DFT (r2SCAN) predicts that Sr$_{4}$AsPClBr [P2/m, no. 10] (remark: doubtful) has a hole mass (harmonic mean over directions) of 0.830 m_e. hybrid DFT (HSE06) gives the point defect V$_{\mathrm{Sn}}^{×}$ in Y$_{2}$SnN [R$\bar{3}$m, no. 166] (28-atom cell, from the pure elements) (remark: doubtful: it includes the strain energy of another functional's geometry) a formation energy of 2.29 eV.